Relaxed structures from a DFT study of the recoil ejection of Cl from the surface of initially bare Cu(110), then modified (added Cl: 16.7 per nm²)

They can include metastable forms, forms that only their symmetry keeps from distorting, and reference structures, such as a clean host or a free molecule. Many lattices were held, and may come from another functional. Learned potentials proposed many of the starting structures, and made any amorphous part.

A slab (12 Cl and 64 Cu atoms), relaxed in r2SCAN with the first 24 atoms held:
76
Lattice="10.07 0 0 0 7.1206 0 0 0 28.4" pbc="T T F"
Cu 1.259 1.78 2
Cu 3.776 1.78 2
Cu 6.294 1.78 2
Cu 8.811 1.78 2
Cu 1.259 5.34 2
Cu 3.776 5.34 2
Cu 6.294 5.34 2
Cu 8.811 5.34 2
Cu 0 0 3.259
Cu 2.518 0 3.259
Cu 5.035 0 3.259
Cu 7.552 0 3.259
Cu 0 3.56 3.259
Cu 2.518 3.56 3.259
Cu 5.035 3.56 3.259
Cu 7.552 3.56 3.259
Cu 1.259 1.78 4.518
Cu 3.776 1.78 4.518
Cu 6.294 1.78 4.518
Cu 8.811 1.78 4.518
Cu 1.259 5.34 4.518
Cu 3.776 5.34 4.518
Cu 6.294 5.34 4.518
Cu 8.811 5.34 4.518
Cu 0.003 0 5.802
Cu 2.518 0 5.807
Cu 5.024 0 5.817
Cu 7.562 0 5.813
Cu 0.003 3.56 5.802
Cu 2.518 3.56 5.808
Cu 5.024 3.56 5.817
Cu 7.562 3.56 5.812
Cu 1.263 1.78 7.078
Cu 3.77 1.78 7.12
Cu 6.295 1.78 7.053
Cu 8.822 1.78 7.105
Cu 1.263 5.341 7.078
Cu 3.77 5.341 7.12
Cu 6.295 5.341 7.053
Cu 8.822 5.341 7.105
Cu 5.034 0 8.332
Cu 7.555 0 8.326
Cu 5.033 3.56 8.33
Cu 7.555 3.56 8.325
Cu 0.009 0 8.376
Cu 2.519 0 8.387
Cu 0.008 3.56 8.374
Cu 2.518 3.56 8.387
Cu 3.827 1.78 9.641
Cu 8.767 1.78 9.609
Cu 3.827 5.34 9.641
Cu 8.767 5.341 9.609
Cu 1.264 1.78 9.661
Cu 1.264 5.34 9.661
Cl 6.288 3.559 10.236
Cl 6.293 7.12 10.243
Cu 0.025 0 10.937
Cu 2.493 0 10.946
Cu 0.029 3.56 10.932
Cu 2.497 3.56 10.947
Cl 3.694 1.772 12.017
Cl 8.868 1.795 11.971
Cl 3.694 5.348 12.017
Cl 8.868 5.325 11.971
Cu 1.258 1.776 12.469
Cu 1.258 5.344 12.469
Cl 1.089 -0.001 14.028
Cl 1.28 3.56 14.026
Cl 6.211 3.561 14.039
Cl 6.914 0.001 14.379
Cu 9.119 0 14.996
Cu 7.554 2.19 15.047
Cu 7.555 4.932 15.046
Cu 9.701 3.56 15.513
Cl 9.045 1.739 16.649
Cl 9.046 5.382 16.649
